Simulation summary

r2SCAN+rVV10 gives the band of the symmetric C-H stretch of CH3 bonded to C (one mode per cell) at the reacting site after the step O-SiMe3* + ZnEt2 → O-ZnEt* + SiMe3Et (earlier: SiMe3(NMe2) binds at O-H and loses NMe2 as HNMe2) on α-cristobalite SiO2(101) with 4.9 single silanols per nm² (1.6 nm² cell) (remark: such values missed their lab check in r2SCAN+rVV10; the product may have lower forms) a harmonic frequency of 3001 cm-1, an anharmonic wavenumber estimated from a Morse potential of 2869 cm-1 and a harmonic freq. (deuterated, H → D) of 2157 cm-1.